Simulation summary

RPBE ΔSCF on r2SCAN+rVV10 geometries run on bare Rh(111) slab, surface Rh atom (bonded to 9 Rh, and to N of the adsorbate; 0.3 Å above the adsorbate-free surface's top heavy atom; one of 3 alike) beside intact adsorbed HfCp(NMe2)3, coverage 1.01 × 10¹⁴ cm⁻² (remark: its lab check passed, but had no case like this) finished: Rh 3d5/2 core-level binding energy relative to E_F (calibrated against one experimental peak) = 307.15 eV, rhodium 3d5/2 core-electron binding energy shift (ΔCEBE) from the same level in the substrate = -0.07 eV